Calculations on CaGe(BO3)2 in No. 148 with DD-RSH-CAM with spin-orbit coupling yield a calculated band gap Eg of 8.96 eV. Calculations on Ga15Mo8SbO48 in No. 42 with r2SCANh yield a calculated band gap Eg of 0.74 eV. With HSE06+D3, we obtain for kesterite Cu2ZnGeTe4 a calculated band gap Eg of 0.72 eV. With HSE06, we obtain for CdSiAsP in No. 24 a calculated band gap Eg of 1.86 eV.